Calculated properties

* 6H-Ta$_2$Ba$_4$O$_9$ (No. 176), substitutional Bi impurity at the Ta site, 1/4 substitution: MACE-MPA-0 (machine-learned potential) substitution energy 7.5 eV